Simulation summary

formula, space group, method, bulk elastic modulus [GPa]
KMn4Ir2As2, P4/mmm, r2SCAN, 56
Li3AsO4, Pmn21, r2SCAN+rVV10, 74
Ta3VN4, P-6m2, r2SCAN, 352
SbSi2Ta4Ti, "I4/mcm, no. 140", r2SCAN, 201
KAlSi3CS6, R3m, r2SCAN+rVV10, 74
Mg6O8V, "I4/mmm, no. 139", r2SCAN+U, 149
Sr4HfV3O12, Pnnm, r2SCAN+U, 172
AgBCsPd14S2, "P1, no. 1", r2SCAN, 68
CdHfO3, R-3, r2SCAN, 157
Ga2Ge6Sc3TeZr6, "P-4m2, no. 115", r2SCAN+rVV10, 98
O10TcTi4, "I41/a, no. 88", r2SCAN, 192
AsCu11, "P-3m1, no. 164", r2SCAN, 153
Ca2Cl5Cu, "P-1, no. 2", r2SCAN+rVV10, 24
NaCa2Nd5Al4O16, Pmm2, r2SCAN, 172
O5Ta2, "C2/c, no. 15", r2SCAN, 141
Ba5Sc2Nb14O23F2, I4/mmm, r2SCAN, 162
Ga8Ti3Zn, "P4/mmm, no. 123", r2SCAN, 110
CsO8Ti4, "C2/m, no. 12", r2SCAN, 66
Br6Cl6HfMo6S14, "R-3m, no. 166", r2SCAN+D4, 21
Sr16AuHf15O48, P-1, r2SCAN, 165
Ac2KTe3, "P63/mmc, no. 194", r2SCAN+rVV10, 33
O24PdTi11, "P2, no. 3", r2SCAN+U, 229
tetragonal SiS2, I-42d, r2SCAN, 30
Ba2CaZn2, "I4/mmm, no. 139", r2SCAN, 18